Simulation summary

formula	system	theory	remark	log10 of the net rate per site in s⁻¹ at 250 °C, ignoring competing reactions	log10 of the net rate per site in s⁻¹ at 400 °C, ignoring competing reactions	log10 of the net rate per site in s⁻¹ at 550 °C, ignoring competing reactions
hydroxylated m-HfO2(-111) (2.3 terminal OH/nm², 2.3 bridging OH/nm²)	reaction O-H* + MoO2Cl2 → O-MoO2Cl* + HCl at a full inhibitor layer of butanethiol (bound by BuSH + OH* → C4H9S* + H2O; 3.8 per nm²), less one molecule per cell,, lateral cell area 1.31 nm², under 10 Pa of gas	transition-state theory on optB88-vdW//r2SCAN+rVV10	not checked against measurements; from a constrained structure, not a true saddle; with estimated vibrations	-0.9	2.1	2.2